{"compound": "Rh2InP", "space_group": "Pmmn", "method": "r²SCAN", "electric field gradient V_zz at Rh [×10²¹ V/m²]": 6.47, "EFG asymmetry parameter η at the Rh site": 0.52, "electric field gradient V_zz at In [×10²¹ V/m²]": -9.16, "EFG asymmetry parameter η at the In site": 0.56, "magnitude of e²qQ/h at the In site [MHz]": 171, "highest-frequency In NQR line [MHz]": 27.8}
{"compound": "V3C", "space_group": "Pmmn", "method": "r²SCAN", "electric field gradient V_zz at C [×10²¹ V/m²]": 1.06, "EFG asymmetry parameter η at the C site": 0.65}